First-principles data

With GW (G₀W₀@PBE), we obtain for cubic BGaK2O4 [F-43m, cubic] (at 7.5 GPa) a calculated minimum direct band gap of 6.111 eV.

Calculations on hexagonal ordered ZnS0.25Se0.75 [P-6m2, hexagonal] with HSE06 hybrid DFT yield a calculated minimum direct band gap of 1.694 eV.